DFT results

When trigonal ScLa$_{3}$S$_{6}$ (space group P3m1) is calculated with PBEsol, the bulk modulus is 67 GPa.
We ran HSE06 on rhombohedral FeLiF$_{6}$ (space group R-3) and found that its unit-cell parameter a is 5.105 Å, its c is 13.12 Å, its crystal density is 2.974 g cm⁻³, its mean nearest-neighbour distance is 1.779 Å, its shortest F–neighbor distance in the first coordination shell is 1.740 Å and its maximum distance from F to its first-shell neighbors is 1.740 Å.
When trigonal HfSSe (space group P3m1) (at 2 GPa) is calculated with r²SCAN+D3(BJ), the unit-cell parameter a is 3.658 Å, the c is 23.33 Å, the crystal density is 7.111 g cm⁻³, the mean nearest-neighbour distance is 2.581 Å, the shortest S–neighbor distance in the first coordination shell is 2.528 Å and the maximum distance from S to its first-shell neighbors is 2.542 Å.
We ran PET-MAD-S 1.6+D3(BJ) (machine-learned potential) on Fr2Li3IBr4 (space group Cm) and found that its volume is 32.8 Å³/atom.
When monoclinic GaInSSe$_{2}$ (space group Cc) (-0.5% biaxial strain in the (010) plane) is calculated with r2SCAN, the volume is 26.3 Å³/atom.
We ran LDA on rhombohedral Al$_{3}$NiMo$_{2}$ (space group R-3m) and found that its calculated band-gap energy is 0.00 eV.
We ran r2SCAN on Mg2SrO3 (space group P-3m1) and found that its crystal density is 4.365 g cm⁻³, its mean nearest-neighbour distance is 2.228 Å, its unit-cell parameter a is 3.191 Å, its c is 7.946 Å and its mean Mg-site bond distance (CN = 6) is 2.185 Å.
We ran r2SCAN on orthorhombic PbMn$_{3}$ (space group Cmcm) and found that its near-Fermi-level density of states (DOS, window half-width ≈ 0.2 eV) is 0.700 states/eV per atom, its spin polarization near the Fermi level is -57.13 % and its maximum local spin moment is 4.014 μB.
When TaNbW2Mo8 (space group P-1) (+2.4% biaxial strain in the (100) plane) is calculated with HSE06, the calculated band-gap energy is 0.00 eV.
We ran r²SCAN-L on trigonal PtTiS$_{3}$Te (space group P3m1) and found that its near-Fermi-level density of states (DOS, window half-width ≈ 0.2 eV) is 0.249 states/eV per atom.
We ran HLE17 on orthorhombic Al$_{3}$GaPAs$_{3}$ (space group Amm2) and found that its calculated band-gap energy is 1.71 eV.
When tetragonal Zn$_{2}$HgMgTe$_{4}$ (space group P-4m2) is calculated with r2SCAN, the volume is 31.5 Å³/atom.
When cubic RuNbP (space group F-43m) is calculated with AK13, the m$_{e}$* is 0.30 m_0.
When SrTiSb (space group I4/mmm) (+1% biaxial strain in the (110) plane) is calculated with r2SCAN, the lattice strain Δd/d$_{0}$ of the (110) planes is -0.355 %.
We ran PET-OMat-S (machine-learned potential) on orthorhombic Li$_{2}$Na$_{4}$PSb (space group Amm2) and found that its ΔE$_{f}$ is -0.42 eV atom⁻¹.
We ran r2SCAN on Hf6ZrTiPd4 (space group I4mm) and found that its crystal density is 11.94 g cm⁻³, its mean nearest-neighbour distance is 2.850 Å, its unit-cell parameter a is 4.612 Å, its c is 21.39 Å, its mean bond length at the Ti site for 14-fold coordination is 3.099 Å and its mean bond length at the Zr site for 14-fold coordination is 3.099 Å.